Simulation summary

monoclinic ZrO2(-111) hydroxylated to 4.5 bridged OH groups/nm², F atom (bonded to H, and to Zr of the surface; donating an H bond to O) of intact adsorbed HF, areal coverage of 0.75 per square nanometer | r2SCAN ΔSCF on r2SCAN+rVV10 geometries (remark: its lab check passed, but had no case like this; at best metastable, as a reacted form is lower) | F 1s BE (vs. E_vac of the adsorbate-free surface, one-point calibration to experiment) 690.26 eV
IrF6* → IrF5* + F* on Ir(211) precovered with 11.0 F/nm², surface cell area 1.09 nm² | harmonic transition-state theory on optB88-vdW//rev-vdW-DF2 (remark: the same calculation in rev-vdW-DF2 missed its lab check on clean surfaces' barriers; the barrier may be too high, as the path starts above the reactants' lowest state; the layer rearranges into a higher form than its reference, and a lower one may exist; a lower path, on which other bonds change too, may exist; may be too fast, as any rise to the separated fragments isn't counted) | log10(s_r) at 300 °C, with s_r the reactive sticking coefficient without blocking by the layer -6.4
tantalum silicide Ta2Si (space group I4/mcm, No. 140), added Ta atom, kick-out configuration on an Si site | LAK + defect scattering theory (remark: not checked against measurements; less reliable, as a host atom has left its site; spin-orbit coupling would change it) | isotropic average of the dilute-limit defect resistivity per at.% 72.5 μΩ cm per at.%
alpha-Al2O3 (space group R-3c, No. 167), carbon–silicon complex (C_Al–Si_Al), charge -1, spin 1/2, about C1 symmetry, nucleus: Al with 6 O at 1.83 to 2.10 Å, 3.13 Å from the atom with the most spin | PBEsol on HSE06 geometries (remark: the isotropic part lacks core polarization) | a_iso(²⁷Al) 18.0 MHz | ²⁷Al anisotropic hyperfine constant b (A∥ = a + 2b) 1.68 MHz
an N vacancy with added F near the interface of Si2N2O on Si(001), 0.2 Å into the Si from interface 1 | r2SCAN (remark: one site in one model; the defect moves or rebonds away from this site; not checked against measurements) | E_b,F (positive if bound) w.r.t. interstitial F 3.3 Å into amorphous Si2N2O at E_F = E_V(Si) 1.89 eV
bare Rh(111), surface Rh atom (bonded to 9 Rh, and to Cl and Mo of the adsorbate; 0.2 Å above the adsorbate-free surface's top heavy atom; one of 2 alike) beside intact adsorbed MoCl5, coverage 1.01 per nm² | RPBE ΔSCF on r2SCAN+rVV10 geometries (remark: its lab check passed, but had no case like this; includes a rearrangement of the slab) | Rh 3d5/2 BE (vs. E_F, one-point calibration to experiment) 307.05 eV | rhodium 3d5/2 core-electron binding energy shift (ΔCEBE) from the same level in the substrate -0.17 eV
Br diffusion along the coincidence interface of Rh(111) with Al-terminated α-Al2O3(0001), near-coincidence 3:1 cell, rotated through 30°, Al2O3 layer under -2.2% and -2.2% in-plane strain | r2SCAN (remark: this method missed its lab check; an idealized interface; the cell's two interfaces act on each other across the thin layer) | solute segregation energy from the preferred site in bulk rhodium (negative for binding) -1.66 eV
Si3H8 on Ni/Si-terminated NiSi(111) in the presence of preadsorbed PF3 (2.6 × 10¹⁴ cm⁻²), surface cell area 1.16 nm² | r2SCAN+rVV10//rev-vdW-DF2 (remark: the same calculation in rev-vdW-DF2 missed its lab check on clean surfaces; an adsorbed state may be short-lived) | adsorbate binding energy (negative = attractive) -0.56 eV | change in E_ads with respect to the pristine surface (positive = less strongly bound) 0.07 eV
α-cristobalite SiO2(101) surface with 4.9 single silanol groups per nm², band of the C-C stretch of CH bonded to two C and Ru (mixed with the skeletal bend at CH bonded to two C and Ru; bend of CH bonded to two C and Ru; the lower in wavenumber of 2 such; one mode per cell) at the reacting site after the step Ru(chd)(CO)3 → Ru(chd)(CO)2* + CO (chd = 1,3-cyclohexadiene), cell area 1.6 nm² | rev-vdW-DF2 (remark: the product may have lower forms) | mean bond length ⟨r⟩ of the stretching bonds 1.435 Å
wurtzite AlN (space group P63mc), Al on N's site, net spin 1 μB at charge -1 and 0 μB at charge -2 | r2SCAN | configuration coordinate displacement ΔQ for the -1/-2 transition 1.45 amu^½ Å | maximum displacement of any atom between the q = -1 and q = -2 geometries 0.14 Å
H at a subsurface interstitial site of Si-terminated TaSi2(10-12), weakest-bound H at 9.8 atoms/nm² (10/cell), most stable subsurface site at depth ≤ 2.15 Å, others still adsorbed | rev-vdW-DF2 (remark: metastable, as a structure with another adatom moved lies lower) | perpendicular height of hydrogen measured from the outermost atoms of the clean surface -1.84 Å | shortest d(H–Ta) 1.87 Å | shortest d(H–Si) 1.88 Å | distance from H to its nearest H neighbor in the adlayer 3.66 Å | partial charge on H from Bader analysis -0.54 e
N2/β-Si3N4(0001) adsorption system, bare surface, molecularly adsorbed at 0.67 per nm² | HSE06-D3//r2SCAN+rVV10 (remark: not checked against measurements; the surface is metastable, as it has a lower form) | electronic adsorption energy ΔE_ads, exothermic negative -0.59 eV
a-InGaZnO (In:Ga:Zn = 3:1:2), In atom (bonded to 6 O; 3.07 Å from the defect) at an O vacancy holding two H (charge +2; as one H on metal and a hydroxyl; the missing O was bonded to 1 In and 2 Zn; nearest metals Zn at 1.9 Å, Zn at 2.0 Å, In at 2.1 Å, In at 3.3 Å and Ga at 3.4 Å) | r2SCAN (remark: not checked against measurements; a learned potential made the glass; without the cell's charged background, about 0.2 eV higher per unit of positive charge; with the core hole its sign may differ) | ΔE_B(In 1s, initial state) with respect to the pristine-film In average 0.15 eV | ΔE_B(In 1s, initial state) with respect to the same site in the defect-free cell 0.09 eV
monoclinic HfO2, aluminum–tungsten complex (Al_Hf–W_Hf), charge -2, spin 3/2, about C1 symmetry, nucleus: W with 6 O at 2.02 to 2.23 Å, part of the defect and with the most spin | PBEsol on HSE06 geometries (remark: transition-metal guests' couplings missed their lab check; much of the isotropic part may be the PAW potential's error; the PAW potential made test molecules' isotropic parts too large; the orbital term is left out, and may be large; the isotropic part lacks core polarization) | isotropic component of the ¹⁸³W hyperfine interaction -91.4 MHz
GaN(10-10) terminated with one F per top Ga and one H per top N, after adsorption of 1.0 HF per nm², 0.99 nm² surface cell | HSE06//r2SCAN+rVV10 | HOMO level of the slab's upper half relative to vacuum -8.75 eV | LUMO level of the upper half of the slab relative to vacuum -4.90 eV
4H-SiC, aluminum–aluminum complex (Al_Si–Al_Si), 4H polytype, charge 0, spin 1, on the quasi-cubic site of Si and the quasi-cubic site of Si, about Cs symmetry, nucleus: Si with 4 C at 1.84 to 1.89 Å, 1.84 Å from the atom with the most spin | HSE06 (remark: the ground state is unsure; probably depends on the cell's size; the isotropic part lacks core polarization) | isotropic hyperfine interaction with the ²⁹Si nucleus 15.3 MHz | silicon-29 dipolar hyperfine coupling constant (A∥ − A_iso)/2 -0.66 MHz
amorphous In-Ga-Zn oxide (In:Ga:Zn = 1:4:1), Ga atom (neighbours O at 1.79, 1.80, 1.89 and 1.91 Å; nearest metal In at 2.80 Å; 2.71 Å from the defect) at an O vacancy (charge +2; the missing O was bonded to 3 Ga; nearest metals Ga at 2.4 Å, Ga at 2.7 Å, Ga at 2.9 Å, Ga at 3.3 Å and Ga at 3.5 Å) | r2SCAN ΔSCF (remark: not checked against measurements; a learned potential made the glass; without the cell's charged background, about 0.2 eV higher per unit of positive charge) | ΔE_B(Ga 2p) with respect to the pristine-film Ga average 0.41 eV
a-InGaZnO (In:Ga:Zn = 1:2:1), O atom (of a hydroxyl; neighbours Ga at 1.88 Å (which has 4 O), In at 2.21 Å (6 O); H at 1.000 Å; 1.0 Å from the defect) at interstitial H (charge +1; as a hydroxyl; nearest metals Ga at 2.3 Å, In at 2.6 Å, Ga at 2.8 Å, Ga at 2.8 Å and Ga at 2.9 Å) | LAK on r2SCAN geometries (remark: such values missed their lab check; a learned potential made the glass) | ¹⁷O NMR quadrupolar coupling parameter C_Q 5.06 MHz | η_Q 0.79
interstitial hydrogen in amorphous indium gallium tin oxide (In:Ga:Sn = 4:1:1), sample-averaged | HSE06 (relaxed in HSE06) (remark: a learned potential made the glass; not checked against measurements; the RPA puts such levels lower in energy) | depth of the (+1/-1) level below the conduction band edge with each charge state at its most stable site and only the hydride counted at -1 -1.29 eV
reaction Al(acac)(CH3)2* → Al(CH3)2* + acac* on Al/Cu-terminated θ-CuAl2(101), acac: acetylacetonate | harmonic transition-state theory on r2SCAN+rVV10//rev-vdW-DF2 (remark: the same calculation in rev-vdW-DF2 missed its lab check on barriers; the barrier may be far too high, as the path may not begin at the reactant's lowest pose; DFT didn't follow the whole path) | 200 °C forward rate constant, log10(k/s⁻¹) 5.7 | 300 °C forward rate constant, log10(k/s⁻¹) 7.2 | 400 °C forward rate constant, log10(k/s⁻¹) 8.2 | 300 °C reverse rate constant per site at unit coverages, log10(k/s⁻¹) 7.0 | reactive sticking coefficient at 300 °C (log10) -1.6
silicon (100)-(2×1) with a single fluorine on each dimer atom, etch step F(g) → F (on the site's own Ge), with the surface's Si-Si and Ge-F parted, and Si-F formed (the first reaction of F• near the Ge-Si back bond of (*Si)GeF3; once the site has reacted with 2 F2; Ge in place of the reacting Si atom), 1.18 nm² surface cell | RPBE//r2SCAN+rVV10 (remark: not checked against measurements) | product energy with respect to the separated reactants -3.22 eV
reaction Zr(cyclo[CCHCHCHCH])Cl3* → ZrCl3* + cyclo[CCHCHCHCH]* on Al-terminated D023-ZrAl3(110) | harmonic transition-state theory on r2SCAN+rVV10//rev-vdW-DF2 (remark: the same calculation in rev-vdW-DF2 missed its lab check on barriers) | 200 °C forward rate constant, log10(k/s⁻¹) -2.8 | 300 °C forward rate constant, log10(k/s⁻¹) 0.3 | 400 °C forward rate constant, log10(k/s⁻¹) 2.4 | 300 °C reverse rate constant per site at unit coverages, log10(k/s⁻¹) 8.8
Ru(acac)2(CO)2 adsorbed on Ru(10-15) precovered with 5.9 NH per nm², 1.69 nm² cell, acac: acetylacetonate | r2SCAN+rVV10//rev-vdW-DF2 (remark: the same calculation in rev-vdW-DF2 missed its lab check on clean surfaces; the search may have missed a lower arrangement of the layer) | adsorbate binding energy (negative = attractive) -2.81 eV
SiO2/Si3N4 stack, N atom (bonded to 2 Si at 1.61 Å with an angle of 122°; 3.3 Å from the defect's centre; 6.4 Å into the amorphous Si3N4 from the other interface) at interstitial Si (charge -2; 5.8 Å into the amorphous Si3N4 from the interface) in a stack | r2SCAN ΔSCF on HSE06 geometries (remark: atoms' shifts narrowly missed their lab check; one small model of the interface; includes a wider rearrangement of the stack; a bond of the stack has broken) | N 1s core-level shift with respect to the mean binding energy in the interior of a-Si3N4 without the defect -3.31 eV